Calculated properties

With r²SCAN, we obtain for the (011) surface of Ba3(CO3)Cl4 (space group Pnma, orthorhombic) (outermost layer 2 Cl, subsurface Ba, from the bulk band edges) an ionization potential (IP) of 6.76 eV.
Calculations on a Te-site vacancy (V_Te) in BiSb3Te6 (space group Cm, monoclinic) (2a position (0.77, 0, 0.59), optimal growth conditions for forming this defect) with r²SCAN+rVV10 with HSE06 band edges (remark: further charges may be stable) yield a formation energy in the +2 charge state with the Fermi level at the valence band maximum of 1.07 eV, a formation energy in the +1 charge state with the Fermi level at the valence band maximum of 1.45 eV and a formation energy in the 0 charge state with the Fermi level at the valence band maximum of 1.71 eV.
With r²SCAN, we obtain for the (110) surface of Sc5BSe4 (space group I4/m, tetragonal) (outermost layer Se, subsurface Sc) a WF of 3.18 eV.
With r²SCAN with HSE06 band edges, we obtain for Li at the Cd position (Li_Cd) in Mg2CdO3 (space group P-3m1, trigonal) (in the growth regime where the defect forms most readily) a formation energy in the +1 charge state with the Fermi level at the valence band maximum of 0.84 eV, a formation energy in the 0 charge state with the Fermi level at the valence band maximum of 1.19 eV and a formation energy in the -1 charge state with the Fermi level at the valence band maximum of 1.87 eV.
With r²SCAN+U, we obtain for the (110) surface of rubidium iron pyrophosphate (space group P2_1/c, monoclinic) (outermost layer O, subsurface a half-occupied layer of Rb2O2 and Rb) a shift of the outer O atoms toward the vacuum, relative to the slab midplane of 0.02 angstrom.
Calculations on F at the S position (F_S) in KNaS (space group Pnma, orthorhombic) (in the growth regime where the defect forms most readily) with r²SCAN with HSE06 band edges yield an energy of defect formation with the Fermi level at the gap centre of 0.22 eV.
Calculations on N at the O position (N_O) in La2O2(O2) (space group C2/m, monoclinic) (4i, frac. coords. 0.43 0 0.57, atomic μ fixed by the host's decomposition phases) with r²SCAN with HSE06 band edges yield an energy of defect formation with the Fermi level at the gap centre of 3.39 eV.
With r²SCAN with HSE06 band edges, we obtain for Y on Sr's site in SrLaMgTaO6 (space group Pc) (in the growth that favours it most) (remark: further charges may be stable) an energy of defect formation with the Fermi level at the gap centre of -0.92 eV.
With r²SCAN+U, we obtain for a substitutionally disordered alloy of Sr2V0.75Ru0.25O4 (space group I4/mmm, tetragonal) (remark: One of its two starts of the spins gave no result, and may have been far lower, so its energies are only upper limits) a heat of formation of -2.87 eV atom⁻¹.
With r²SCAN with HSE06 band edges, we obtain for C at the O position (C_O) in BaSi6ON8 (space group Imm2, orthorhombic) a number of unpaired spins in charge state +2 of 0.00, a number of unpaired spins in charge state +1 of 1, a number of unpaired spins in charge state 0 of 0.00, a number of unpaired spins in charge state -1 of 1 and a number of unpaired spins in charge state -2 of 0.00.
With r²SCAN+rVV10 with HSE06 band edges, we obtain for O on P's site in Sr2ZnBiP (space group P21/m) (in the growth that favours it most) a formation energy in the +1 charge state with the Fermi level at the valence band maximum of 1.23 eV, a formation energy in the 0 charge state with the Fermi level at the valence band maximum of 1.64 eV and a formation energy in the -1 charge state with the Fermi level at the valence band maximum of 2.24 eV.
With r²SCAN with HSE06 band edges, we obtain for Li on Zn's site in Sr2ZnS3 (space group Pnma) (in the growth that favours it most) an energy of defect formation with the Fermi level at the gap centre of -0.36 eV.
With r²SCAN, we obtain for a dilute Cu impurity in rutile-type ruthenium dioxide (remark: it replaces Ru) a solution energy E_sol at solute saturation of 0.72 eV, a solute misfit volume of -1.3 Å³ per solute atom and a solute magnetic moment of 0.4 μ_B.
With r²SCAN with HSE06 band edges, we obtain for Nd at the Zn position (Nd_Zn) in ZnSiAsP (space group I2_12_12_1, orthorhombic) (in the growth regime where the defect forms most readily) a formation energy in the +1 charge state with the Fermi level at the valence band maximum of 1.88 eV, a formation energy in the 0 charge state with the Fermi level at the valence band maximum of 3.49 eV, a formation energy in the -1 charge state with the Fermi level at the valence band maximum of 5.15 eV and a formation energy in the -2 charge state with the Fermi level at the valence band maximum of 7.57 eV.
With r²SCAN+rVV10 with HSE06 band edges, we obtain for Cs on the Ac site (Cs_Ac) in Cs2Ac2ZrSe6 (space group C2/m, monoclinic) (in the growth regime where the defect forms most readily) (remark: further charges may be stable) an energy of defect formation with the Fermi level at the gap centre of 1.37 eV.
With r²SCAN+rVV10 with HSE06 band edges, we obtain for a Mg-site vacancy (V_Mg) in MgCdTe2 (space group R3m, rhombohedral) a number of unpaired spins in charge state +2 of 0.00, a number of unpaired spins in charge state -1 of 1 and a number of unpaired spins in charge state -2 of 0.00.